Calculated properties

Q: What does DD-RSH-CAM give for BaN₆ [Fddd, orthorhombic]?
A: The calculated fundamental gap at the DD-RSH-CAM level is 6.87 eV.